Calculated properties

crystal; space group; case; theory; remark; work function φ [eV]; experiment
Ag₃In; Pmmn; (001) face, 10.2 Å slab; r²SCAN; -; 4.27; -
BaAuZnIn; R3m; (112̄0) face, 6.8 Å slab; GGA-PBEsol; -; 2.89; -
FeCo₅; -; thin (010)-oriented layer, thickness of about 10 Å, with substitution of the outermost Co by Ni; r²SCAN; -; 4.53; -
Cu₂I₃; Cc; (010) face, 6.1 Å slab; BEEF-vdW; -; 6.08; -
TaRh2; Cmcm; (001) surface, 5.8 Å film; r²SCAN; -; 4.71; -
Zr₂Ta₃Ge₄; P2₁/c; (100) face, 13.0 Å slab; r²SCAN+SOC; -; 4.59; -
Zr₆Al₂P; P6̄2m; (101̄0) face, 6.5 Å slab; r²SCAN; -; 3.75; -
Mg6La2Ge3; -; (10-10) film, about 7 Å thick (on the ordered crystal's own axes); v2-sregTM; -; 3.78; -
Cu3Ge; Pm-3m; (311) surface, 4.4 Å film; GGA-PBEsol; -; 4.57; Cu3Ge (ε1, orthorhombic, Pmmn): work function = 4.47 eV (film, epitaxial on c-plane sapphire, average, calibrated against HOPG, KPFM)
niobium(IV) oxide (NbO₂); P2₁/c; (001) face, 7.6 Å slab; vdW-DF-cx; -; 4.78; -
NbCu₂; P6/mmm; (112̄0) face, 6.4 Å slab; r²SCAN+SOC; -; 4.79; -
Ba₅Mg₄Ga; -; thin (110)-oriented layer, thickness ≈ 9 Å, indexed as {110} in the underlying cubic cell; HSEsol; -; 2.57; -
Cu₂SiS₃; Fdd2; (010) face, 5.5 Å slab; GGA-PBEsol; -; 5.43; -
Au₂SnBi; Pmmn; (100) face, 4.4 Å slab; HISS+SOC; -; 4.36; -
Sr₂Cu; I4/mmm; (101) face, 11.0 Å slab; GGA-PBEsol; -; 2.61; -
Cu₄MnSe₄; I4̄2m; (001) face, 22.2 Å slab; BLYP; -; 4.15; -
Ca₂AlF₈; -; thin (100)-oriented layer, ~13 Å thick, indexed on the ordered crystal's axes; SG4; -; 7.35; -
Ti2PtNiAl2; P-6m2; (11-20) surface, 4.3 Å film; HSE06; -; 4.60; -
CoNi₂Al₂; I4/mmm; (001) face, 14.4 Å slab; GGA-PBEsol; -; 4.89; -
ZrAu2; I4/mmm; (110) surface, 10.0 Å film; GGA-PBEsol; -; 4.46; -
InGeTe₃; P2₁/m; (010) face, 6.4 Å slab; WC; -; 5.08; -
V₆Mo₂Mn; C2/m; (010) face, 4.3 Å slab; GGA-PBEsol; -; 4.71; -
Ru₄FeGa₅; P4/mmm; (110) face, 4.2 Å slab; HSE06; doubtful; 4.67; -
MnAu₂Ga; Fm3̄m; (110) face, 8.9 Å slab; r²SCAN; -; 4.64; -